Formula	Symmetry	Case	Theory	VBM depth below vacuum [eV]
Fe2P2O7	P21/c	(010) surface, 4.9 Å film	GAM	4.91
orthorhombic ordered BaSe₀.₅Te₀.₅	Pmmn, no. 59	(0 1 0) slab, thickness t = 16.9 Å	SCAN+rVV10	4.38